DFT results

CaPd2As2 in I4/mmm | DFT (PBEsol) | ΔEf -0.75 eV per atom
Sb2SeTe2 in R3m, #160, 2D sheet, 3L | HSE06 hybrid DFT (remark: doubtful) | CBM depth below vacuum 5.25 eV